r2SCAN+D3(BJ)-ATM predicts that a Ga2PSb(11-20) slab (space group R3m) (6.2 Å thick) has a γ_surf of 0.73 J/m².
PBEsol predicts that a FeMo2(11-20) slab (space group P-3m1) (4.3 Å thick) has a γ_surf of 2.81 J/m².
PBEsol gives the (110) surface of RuCuAl2 (space group Cmme) (6.4 Å film) a γ_surf of 1.85 J/m².
SevenNet-0 (machine-learned potential) gives a PtSn4(001) slab (space group Ccce) (12.8 Å thick) a γ_surf of 0.34 J/m².
optB86b-vdW gives a tungsten digermanide(100) slab (space group I4/mmm) (5.0 Å thick) (remark: doubtful: it includes the strain energy of another functional's geometry) a γ_surf of 1.87 J/m².
vdW-DF predicts that the (111) surface of Ag3Zn (space group Pm-3m) (4.6 Å film) has a γ_surf of 0.77 J/m².
r²SCAN predicts that a perovskite gadolinium scandate(001) slab (8.2 Å thick) (remark: doubtful: it includes the strain energy of another functional's geometry) has a γ_surf of 1.51 J/m².
SevenNet-l3i5 (machine-learned potential) predicts that an Y2ScNbO7(010) slab (space group Cm) (9.6 Å thick) has a γ_surf of 1.17 J/m².
PBEsol gives a B2 ScAg(110) slab (space group Pm-3m) (4.8 Å thick) a γ_surf of 1.28 J/m².
WC gives the (111) surface of Mg3Sn (space group Pm-3m) (5.1 Å film) (remark: doubtful: it includes the strain energy of another functional's geometry) a γ_surf of 0.66 J/m².
PBEsol predicts that a 3R-copper indium oxide(10-10) slab (5.7 Å thick) has a γ_surf of 1.34 J/m².
PBEsol predicts that the (110) surface of rock-salt YN (space group Fm-3m) (5.2 Å film) (remark: doubtful: it includes the strain energy of another functional's geometry) has a γ_surf of 2.68 J/m².